Computed values

Formula, Space group, Functional, Computed band gap [eV]
Ba3AsN, C2/m, HSE06, 1.58
TcCrO4Cl, P-1, HSE06, 1.76
Sn4Ir3MgLa2, P-4m2, r²SCAN, 0.00
SnPd5Zr, P4/mmm, HSE06, 0.00
Cu3Ba2O5, Immm, HSE06, 0.00
V4Cu3NaO12, Im-3, r²SCAN, 0.00
Ba2Ag6Ga3, P-62m, r²SCAN, 0.00
Ca4SrP8, C2/m, HSE06, 1.87
In2Ni4ZrSc, P-6m2, r²SCAN, 0.00
IrLa3Ge3, C2/m, HSE06, 0.00
ordered Na1.5Li0.5MnO3, C2/m, r2SCAN+U, 2.53
TaBa2O3N, Immm, HSE06, 1.89
PbK2S2, P21/c, r2SCAN+rVV10, 1.69
NiO4F2, Pca21, HSE06, 3.12
Cr3O4, I41/amd, r2SCAN+U, 1.42
VAs3O9, Cc, HSE06, 3.38
Al5Ag4, Cm, r²SCAN, 0.00
BeCe2S4, P21/m, r²SCAN, 0.33
SnURb2S4, P2/m, HSE06, 1.97
K3Y2InSe6, C2/m, r2SCAN+rVV10, 1.81
LaAcO4, Cm, HSE06, 5.25
Al2Ca2SrGe2, Immm, r²SCAN, 0.00
RuTaAs, F-43m, HSE06, 1.33
GeSi2As3, C2/m, HSE06, 1.33